crystal & symmetry & case & method & remark & result \\
\hline
SnGeO$_4$ & P2$_1$/c & biaxially strained by +1.6% in the (001) plane, cell otherwise fixed & HSE06@PBE & - & computed energy band gap 1.99 eV \\
MnCo2Pd & P4mm & +3% uniaxial strain along [110] & DFT (PBE) & - & volume per atom 13.0 Å^3/atom \\
Tc2Al & I4/mmm & -2.25% uniaxial strain along [001] & DFT (PBEsol) & - & strain averaged over the two transverse directions 0.838 % \\
GeSi$_{15}$ & P3m1 & - & DFT (PBEsol) & - & volume per atom 20.2 Å^3/atom \\
Al5InN6 & P31m & +3% biaxial strain in the (0001) plane & PBEsol+D3(BJ) & - & volume per atom 11.4 Å^3/atom \\
CuGeO$_2$ & P4/nmm & - & DFT (PBE) & - & density ρ 4.772 g/cc; mean nearest-neighbour distance 2.041 angstrom; a-axis lattice constant 3.778 angstrom; unit cell dimension c 8.202 angstrom; average nearest-neighbor distance at the 4-coordinate Cu site 1.956 angstrom \\
PdHgPb$_4$ & I422 & - & DFT (r2SCAN) & - & computed energy band gap 0.00 eV \\
trigonal Te & P3121 & - & PBE+D3(BJ) & - & minimum optical phonon frequency ω$_{min}$ at the Γ point (imaginary modes negative) 82.85 1/cm \\
4H-silicon carbide & - & biaxially strained by +2.25% in the (0001) plane & PET-OMat-S (machine-learned potential) & - & minimum optical phonon frequency ω$_{min}$ at the Γ point (imaginary modes negative) 192.1 1/cm \\
GaAlP$_2$ & P-4m2 & - & DFT (PBEsol) & - & volume per atom 20.3 Å^3/atom \\
K$_3$TeF & Pm-3m & biaxially strained by -2.4% in the (001) plane & PBE+D3(BJ) & - & average electron effective mass 0.28 m_0 \\
TaTiWC$_3$ & Imm2 & - & MACE-MPA-0 (machine-learned potential) & without LO-TO splitting & highest optical phonon frequency at Γ 638 1/cm \\
Ge$_4$SSe$_3$ & Pm & biaxially strained by -1% in the (001) plane & rev-vdW-DF2 & - & a-axis lattice constant 4.329 angstrom; lattice parameter b 3.803 angstrom; unit cell dimension c 10.97 angstrom; density ρ 5.145 g/cc; mean nearest-neighbour distance 2.538 angstrom; minimum first-shell coordination distance d$_{min}$ of Ge 2.436 angstrom \\
TaNbNi$_2$Al$_4$ & Cm & under 7.5 GPa pressure & DFT (PBEsol) & - & a-axis lattice constant 8.770 angstrom; lattice parameter b 3.718 angstrom; unit cell dimension c 7.466 angstrom; density ρ 7.518 g/cc; mean nearest-neighbour distance 2.614 angstrom; minimum first-shell coordination distance d$_{min}$ of Ta 2.637 angstrom \\
TaSbO5 & I4mm & - & CHGNet 0.3.0 (machine-learned potential) & - & volume per atom 19.0 Å^3/atom \\
Cd6SeTe5 & Cm & - & PET-MAD-S 1.6 (machine-learned potential) & - & modulus of rigidity (Hill average) 13.02 GPa; E$_{VRH}$ 35.15 GPa; ν$_H$ 0.350; polycrystalline longitudinal sound velocity 3.161 km s⁻¹; polycrystalline transverse sound velocity 1.519 km s⁻¹; Debye temperature from elastic constants 156.7 K \\